Simulation summary

Task: estimate the harmonic transition-state theory on RPBE//rev-vdW-DF2 result for the reaction Rh(EtCp)* + O* → Rh* + cyclo[C(CH2CH3)CH(O)CHCHCH]* on Rh(100) (remark: the saddle is only one stage's, and another may be higher; DFT didn't follow the whole path).
Answer: log10 of the forward rate constant in s⁻¹ (200 °C, per site at unit coverages) -9.5, log10 of the forward rate constant in s⁻¹ (300 °C, per site at unit coverages) -5.7, log10 of the forward rate constant in s⁻¹ (400 °C, per site at unit coverages) -3.1 and log10 of the backward rate constant in s⁻¹ (300 °C, per site at unit coverages) 5.1